[r2SCAN] monoclinic hafnia, O monovacancy complexed with a substitutional F impurity at the O site, O sites with 4 Hf ligands, mean bond length 2.20 Å, and 3 Hf ligands, mean bond length 2.08 Å, net spin moment 0 μB when the charge is +1 and 1 μB when it is 0 (remark: from an extrapolated curve; such barriers missed their lab check, and real ones can be far lower): classical capture barrier from the configuration-coordinate curves (electron capture at charge +1) = 0.02 eV, Marcus capture barrier (electron capture at charge +1) = 0.03 eV
[DD-r²SCAN] 4H-silicon carbide, interstitial B atom, total magnetic moment 0 μB for q = +3 and 1 μB for q = +2, metastable configuration at q = +2 (remark: one vibration describes it poorly; from an extrapolated curve; such barriers missed their lab check, and real ones can be far lower): classical capture barrier from the configuration-coordinate curves (electron capture at charge +3) = 0.09 eV, Marcus capture barrier (electron capture at charge +3) = 0.11 eV, Marcus capture barrier (hole capture at charge +2) = 0.01 eV
[r2SCAN] wurtzite gallium(III) nitride, N monovacancy, μ_tot(q = +2) = 1 μB, μ_tot(q = +1) = 0 μB (remark: one charge is never the lowest (negative U); one charge would lose its carrier to a band; from an extrapolated curve; such barriers missed their lab check, and real ones can be far lower): classical capture barrier from the configuration-coordinate curves (electron capture at charge +2) = 0.81 eV, Marcus capture barrier (electron capture at charge +2) = 0.99 eV, Marcus capture barrier (hole capture at charge +1) = 0.26 eV
[HISS] IGZO [P2/m, no. 10], substitutional Se impurity at the O site, cation-ordered structure, O site coordinated by 2 Ga + 2 Zn (mean distance 2.03 Å), total magnetic moment 0 μB for q = +2 and 1 μB for q = +1 (remark: one charge is never the lowest (negative U); one vibration describes it poorly; such barriers missed their lab check, and real ones can be far lower): classical capture barrier from the configuration-coordinate curves (hole capture at charge +1) = 0.06 eV
[DD-r²SCAN] β-silicon nitride, N-on-Si antisite defect, total magnetic moment 0 μB for q = -3 and 1 μB for q = -4, metastable configuration at q = -3 (remark: a lower electronic state was found; one charge is never the lowest (negative U); the same atoms are lower as another defect; an unsure charge correction; one vibration describes it poorly; such barriers missed their lab check, and real ones can be far lower): classical capture barrier from the configuration-coordinate curves (electron capture at charge -3) = 0.22 eV
[HSE06] alpha-quartz silicon dioxide [P3221, no. 154], interstitial Au atom, μ_tot(q = +1) = 0 μB, μ_tot(q = 0) = 1 μB (remark: one charge is never the lowest (negative U); from an extrapolated curve; such barriers missed their lab check, and real ones can be far lower): classical capture barrier from the configuration-coordinate curves (electron capture at charge +1) = 0.10 eV
[HSE06] wurtzite aluminum nitride [P63mc, no. 186], substitutional Ca impurity at the Al site, μ_tot(q = 0) = 1 μB, μ_tot(q = -1) = 0 μB (remark: the carrier changes its orbital on the way; from an extrapolated curve; such barriers missed their lab check, and real ones can be far lower): classical capture barrier from the configuration-coordinate curves (hole capture at charge -1) = 0.04 eV
[r2SCAN] c-silicon, interstitial Sc atom, μ_tot(q = +1) = 2 μB, μ_tot(q = 0) = 3 μB (remark: the spin is unsure; from an extrapolated curve; such barriers missed their lab check, and real ones can be far lower): classical capture barrier from the configuration-coordinate curves (electron capture at charge +1) = 0.13 eV, classical capture barrier from the configuration-coordinate curves (hole capture at charge 0) = 1.74 eV
[r2SCAN] CuAu-type InGaAs2, Ga-on-As antisite defect, μ_tot(q = 0) = 0 μB, μ_tot(q = -1) = 1 μB (remark: one charge would lose its carrier to a band; from an extrapolated curve; such barriers missed their lab check, and real ones can be far lower): classical capture barrier from the configuration-coordinate curves (hole capture at charge -1) = 0.13 eV
[r2SCAN] β-gallium(III) oxide [C2/m, no. 12], substitutional W impurity at the Ga site, Ga sublattice position coordinated by 6 O atoms, mean separation 2.00 Å, total spin magnetization 1 μB (charge state +2), 2 μB (charge state +1) (remark: from an extrapolated curve; such barriers missed their lab check, and real ones can be far lower): classical capture barrier from the configuration-coordinate curves (electron capture at charge +2) = 0.01 eV, Marcus capture barrier (electron capture at charge +2) = 0.01 eV
[HSE06] sapphire (aluminum oxide), substitutional S impurity at the O site, μ_tot(q = +1) = 1 μB, μ_tot(q = 0) = 0 μB (remark: one charge is never the lowest (negative U); such barriers missed their lab check, and real ones can be far lower): classical capture barrier from the configuration-coordinate curves (hole capture at charge 0) = 0.10 eV, Marcus capture barrier (hole capture at charge 0) = 0.07 eV